DFT results

Bi₂GaIS₄ (C2/m) | PBEsol | density: 5.947 g/cm³ | mean distance to the nearest neighbour: 2.615 Å | lattice constant a: 12.04 Å | lattice constant b: 3.875 Å | lattice constant c: 10.02 Å | β of the conventional cell: 117.5 °
In3Ga2N5 (I-4m2) | MACE-MPA-0 (machine-learned potential) (remark: without LO-TO splitting) | highest zone-center phonon frequency: 624 cm-1